We ran LDA on r²SCAN+rVV10 geometries on an isolated slab with 8 metal-atom layers built from bulk P21/c HfO<sub>2</sub> in the (011) orientation (bare) (remark: not checked against measurements) and found that its surface energy γ (mean of both faces) is 1.83 J/m², its E<sub>rel</sub> (reference: bulk monoclinic P21/c) is 532.8 meV per cation and its magnitude of the vacuum-level offset between the two faces is 0.00 eV.

We ran one-shot HSE06 on r²SCAN+rVV10 orbitals and geometries on a freestanding ZrO<sub>2</sub> membrane with (001) faces and 4 cation layers, derived from the tetragonal P42/nmc polymorph (indexed on a 3.6 × 3.6 × 5.2 Å cell, bare) (remark: not checked against measurements) and found that its surface energy γ (mean of both faces) is 1.25 J/m², its E<sub>rel</sub> (reference: bulk monoclinic P21/c) is 602.2 meV per cation and its energy of the parent bulk crystal relative to the bulk monoclinic (P21/c) phase is 96.6 meV per cation.